Calculations on monoclinic (P21/c) HfO2 with Si on 12.5% of the cation sites, with the dopants filling adjacent cation planes in turn, normal to the polar phase's a axis (stress-free, Hf28Si4O64 cell) with r2SCAN+rVV10 yield a mean Born effective charge on Si atoms of 4.09 e, a mean Born effective charge on Hf atoms of 5.10 e and a mean Born effective charge on O atoms of -2.49 e.
With r2SCAN+rVV10, we obtain for tetragonal (P42/nmc) HfO2 with Si on 6.25% of the cation sites (clamped to the polar phase's (111) plane at -2% biaxial strain, in its own lowest orientation, one quasi-random Hf30Si2O64 cell) (remark: the tetragonal cell is distorted, and is tetragonal only on average) a mean Born effective charge on Si atoms of 3.90 e, a mean Born effective charge on Hf atoms of 5.15 e and a mean Born effective charge on O atoms of -2.54 e.
Calculations on m-phase Hf0.5Zr0.5O2 (P21/c) with a silicon content of 6.25% of all cations (Hf15Zr15Si2O64 SQS supercell, one configuration, matched to the polar phase's (001) plane at -3% biaxial strain, own lowest-energy orientation) with r2SCAN+rVV10 (remark: the monoclinic phase is strongly distorted) yield a mean Born effective charge on Si atoms of 4.14 e, a mean Born effective charge on Hf atoms of 5.19 e, a mean Born effective charge on Zr atoms of 5.27 e and a mean Born effective charge on O atoms of -2.58 e.
Calculations on (Zn, Si)-codoped w-Al0.75Sc0.25N with Zn on 2.08% and Si on 2.08% of cation sites (fully relaxed, single Al34Sc12SiZnN48 SQS) with r2SCAN+rVV10 yield a (Z*11 + Z*22)/2 of Si, mean, with axis 3 along c of 3.21 e, an average Born effective charge of Si, ∥ c of 3.41 e, a (Z*11 + Z*22)/2 of N, mean, with axis 3 along c of -2.70 e and an average Born effective charge of N, ∥ c of -2.86 e.
Calculations on Si-doped t-ZrO2 (P42/nmc, 12.5% cation substitution, dopants clustered on adjacent sites) (Zr28Si4O64 supercell, cell shape and volume relaxed to zero stress) with r2SCAN+rVV10 (remark: the tetragonal cell is distorted, and is tetragonal only on average) yield a mean Born effective charge on Si atoms of 4.03 e, a mean Born effective charge on Zr atoms of 5.36 e and a mean Born effective charge on O atoms of -2.60 e.
Calculations on (Mg, Si)-codoped w-Al0.75Sc0.25N with Mg on 2.08% and Si on 2.08% of cation sites (fully relaxed, single Al34Sc12SiMgN48 SQS) with r2SCAN+rVV10 yield a (Z*11 + Z*22)/2 of Si, mean, with axis 3 along c of 3.22 e, an average Born effective charge of Si, ∥ c of 3.38 e, a (Z*11 + Z*22)/2 of N, mean, with axis 3 along c of -2.70 e and an average Born effective charge of N, ∥ c of -2.86 e.